Relaxed structures from a DFT study of cleavage through a sheet of Sc on Cu sites in the (100) plane of Cu (Fm-3m); 3.92 Sc per nm² or 1 per 4 primitive cells of the plane, neutral cell, cut between atomic planes 1.79 Å apart

They can include metastable forms, forms that only their symmetry keeps from distorting, and reference structures, such as a clean host or a free molecule. Many lattices were held, and may come from another functional. Learned potentials proposed many of the starting structures, and made any amorphous part.

A slab (31 Cu and 1 Sc atoms), relaxed in r2SCAN with the first 8 atoms held:
32
Lattice="5.0534 0 0 0 5.0534 0 0 0 25" pbc="T T F"
Cu 0 0 11.61
Cu 2.527 0 11.61
Cu 0 2.527 11.61
Cu 2.527 2.527 11.61
Cu 1.263 1.264 13.397
Cu 3.79 1.264 13.397
Cu 1.263 3.79 13.397
Cu 3.79 3.79 13.397
Cu 1.265 1.265 6.295
Cu 3.789 1.265 6.295
Cu 1.265 3.789 6.295
Cu 3.789 3.789 6.295
Cu 0 0 8.024
Cu 2.527 0 8.024
Cu 0 2.527 8.024
Cu 2.527 2.527 8.027
Cu 1.263 1.263 9.82
Cu 3.791 1.263 9.82
Cu 1.263 3.791 9.82
Cu 3.791 3.791 9.82
Cu 0.002 0 15.194
Cu 2.523 0 15.181
Cu 0.004 2.527 15.181
Cu 2.524 2.527 15.18
Cu 1.254 1.253 16.988
Cu 3.798 1.258 16.963
Cu 1.254 3.801 16.988
Cu 3.798 3.796 16.963
Cu 2.601 0 18.661
Cu 4.997 2.527 18.662
Cu 2.48 2.527 18.801
Sc 0.096 0 19.292

A periodic cell of the crystal with a sheet of the guest (Cu31Sc), relaxed in r2SCAN with its height free:
{"group": "P4/mmm", "cell": {"a": 5.053, "c": 14.584}, "sites": [["Cu", "1a", 0, 0, 0], ["Cu", "1c", 0.5, 0.5, 0], ["Cu", "1d", 0.5, 0.5, 0.5], ["Cu", "2e", 0, 0.5, 0.5], ["Cu", "2f", 0, 0.5, 0], ["Cu", "2g", 0, 0, 0.2482], ["Cu", "2h", 0.5, 0.5, 0.2418], ["Cu", "4i", 0, 0.5, 0.2459], ["Cu", "8r", 0.2488, 0.2488, 0.1227], ["Cu", "8r", 0.2558, 0.2558, 0.3687], ["Sc", "1b", 0, 0, 0.5]]}
